DFT results

GGA-PBEsol predicts that the (010) surface of KCNS (Pbcm) (6.6 Å film) has a surface energy γ of 0.16 J/m^2.
r²SCAN predicts that the (110) face of tetragonal Ta2MoCo (No. 123) (film 4.5 angstroms in thickness) has a surface energy γ of 2.50 J/m^2.
N12 gives the (100) face of tetragonal CaPdAlSi2 (No. 119) (film 4.1 angstroms in thickness) a surface energy γ of 1.35 J/m^2.
vdW-DF-C09 predicts that the (010) face of orthorhombic W4Mo4Cr (No. 69) (film 4.7 angstroms in thickness) (remark: doubtful: it includes the strain energy of another functional's geometry) has a surface energy γ of 4.03 J/m^2.
r²SCAN gives the (11-20) surface of RbNaHg2Br6 (R-3) (14.2 Å film) (remark: doubtful: it includes the strain energy of another functional's geometry) a surface energy γ of 0.09 J/m^2.
vdW-DF3-opt2 gives the (100) face of tetragonal Ir4Ni (No. 87) (film 11.9 angstroms in thickness) (remark: doubtful: it includes the strain energy of another functional's geometry) a surface energy γ of 3.54 J/m^2.
r2SCAN+SOC predicts that the (100) face of tetragonal NbCu2 (No. 139) (film 6.8 angstroms in thickness) has a surface energy γ of 2.26 J/m^2.
LDA gives the (100) face of orthorhombic Ag2GeSTe2 (No. 36) (film 13.0 angstroms in thickness) (remark: doubtful: it includes the strain energy of another functional's geometry) a surface energy γ of 0.21 J/m^2.
GGA-PBEsol gives the (110) face of tetragonal TiW2 (No. 139) (film 11.1 angstroms in thickness) a surface energy γ of 2.89 J/m^2.
r²SCAN gives the (010) face of orthorhombic LiLa2O3H (No. 71) (film 5.6 angstroms in thickness) a surface energy γ of 1.19 J/m^2.
HSE06 gives the (010) face of orthorhombic Sc4ZrN5 (No. 71) (film 8.9 angstroms in thickness) (remark: doubtful: it includes the strain energy of another functional's geometry) a surface energy γ of 1.41 J/m^2.
r²SCAN gives the (110) surface of Mg3Gd (Fm-3m) (7.7 Å film) (remark: not the ground state) a surface energy γ of 0.92 J/m^2.
r2SCAN+D3(BJ) gives the (110) surface of BaZnO2 (Pna21) (9.6 Å film) a surface energy γ of 0.84 J/m^2.
r2SCAN+rVV10 predicts that the (010) face of monoclinic LaCoC2 (No. 9) (film 10.8 angstroms in thickness) has a surface energy γ of 1.59 J/m^2.
GGA-PBEsol gives the (110) face of tetragonal Ta3Mo4Cr (No. 123) (film 8.9 angstroms in thickness) a surface energy γ of 2.93 J/m^2.
PET-OMat-S (machine-learned potential) predicts that the (001) face of orthorhombic NiB (No. 62) (film 11.8 angstroms in thickness) has a surface energy γ of 1.73 J/m^2.
HISS predicts that the (101) face of tetragonal Ru2Co2CuAl5 (No. 123) (film 11.6 angstroms in thickness) (remark: doubtful: it includes the strain energy of another functional's geometry) has a surface energy γ of 1.96 J/m^2.
r²SCAN gives the (110) surface of TiRu2Pt2Al3 (P4mm) (6.5 Å film) a surface energy γ of 1.84 J/m^2.
r2SCAN+D4 predicts that the (010) face of monoclinic CdZn2O3 (No. 9) (film 15.1 angstroms in thickness) has a surface energy γ of 1.20 J/m^2.
LDA predicts that the (010) face of monoclinic La2CoAg (No. 11) (film 11.1 angstroms in thickness) (remark: doubtful: it includes the strain energy of another functional's geometry) has a surface energy γ of 1.17 J/m^2.
r2SCAN+SOC gives the (110) face of tetragonal Rh2AgSi (No. 123) (film 8.1 angstroms in thickness) (remark: doubtful: it includes the strain energy of another functional's geometry) a surface energy γ of 1.71 J/m^2.
HSE06 gives the (11-20) face of trigonal TlMnSbI6 (No. 149) (film 7.5 angstroms in thickness) a surface energy γ of 0.05 J/m^2.
PET-OMat-S (machine-learned potential) gives the (101) face of tetragonal Ca4AlSn3 (No. 140) (film 10.6 angstroms in thickness) a surface energy γ of 0.68 J/m^2.
mBEEF predicts that the (11-20) face of trigonal CaTlSbCl6 (No. 149) (film 10.5 angstroms in thickness) (remark: doubtful: it includes the strain energy of another functional's geometry) has a surface energy γ of 0.21 J/m^2.